Computed values

RPBE//rev-vdW-DF2 run on adsorbed CH3NCH2 on Al-terminated Al3Ta(110) (remark: the same calculation in rev-vdW-DF2 missed its lab check) finished: Ead (negative = bound) = -0.66 eV, reaction energy to form it from the gases CH4, NH3 and H2 = 2.66 eV
rev-vdW-DF2 run on PH3 adsorbed on Rh(211) (remark: this method missed its lab check) finished: Ead (negative = bound) = -1.72 eV
RPBE-D3//r2SCAN+rVV10 run on Zn(iPr)2 adsorbed on α-cristobalite SiO2(101) with 4.9 single silanols per nm², coverage 0.61 per nm², intact (remark: the same calculation in r2SCAN+rVV10 missed its lab check) finished: energy of adsorption, negative when adsorption is favorable = -0.65 eV
rev-vdW-DF2//r2SCAN+rVV10 run on adsorbed TiCl4 on bare amorphous HfO2, undissociated, 0.84 molecules/nm² (remark: not checked against measurements; partly dissociated, with a bond stretched by over 18%; one small patch, and a learned potential made the glass) finished: energy of adsorption, negative when adsorption is favorable = -2.67 eV